First-principles data

[RPBE] Lu4O3S3 (Cm) (remark: doubtful: it includes the strain energy of another functional's geometry): E_f = -2.59 eV/atom
[DFT (PBE)] RuCoNiSi6 (Imm2): E_f = -0.39 eV/atom
[DFT (PBE)] In3GaP4 (P-43m): E_f = -0.26 eV/atom
[r2SCAN meta-GGA] ZnS2O5 (Pbcn): E_f = -1.24 eV/atom
[r2SCAN meta-GGA] lithium yttrium bromide (Fm-3m): E_f = -1.76 eV/atom
[MACE-MPA-0 (machine-learned potential)] Mg2GaAl3O8 (Cm): E_f = -2.74 eV/atom
[rev-vdW-DF2] Ge6O (P-31m): E_f = 0.13 eV/atom
[DFT (PBEsol)] VMnAlC (P3m1), 17% unlike-species pairs, P3m1 ordering (remark: doubtful: it includes the strain energy of another functional's geometry): E_f = -0.40 eV/atom
[DFT (PBE)] LaFe3Sn2 (P6/mmm): E_f = -0.02 eV/atom
[SevenNet-0 (machine-learned potential)] RbNaBeF4 (P63): E_f = -3.01 eV/atom
[DFT (PBEsol)] SnSiO4 (P21/c): E_f = -2.21 eV/atom
[revPBE] NbMoN2 (Cm) (remark: doubtful: it includes the strain energy of another functional's geometry): E_f = -0.76 eV/atom